DFT results

zinc-blende BeS (No. 216), +2% biaxial strain in the (110) plane by DFT-r2SCAN -> atomic volume 14.9 Å3/atom
CsRb2BiF6 (R3) by PET-MAD-S 1.6 (machine-learned potential) -> elastic stiffness constant C44 7.38 GPa, Poisson's ratio from the Hill-averaged bulk and shear moduli 0.358, speed of sound (longitudinal, polycrystalline) 2.631 km/s, polycrystalline transverse sound velocity 1.238 km/s, elastic Debye temperature θ_D 145.1 K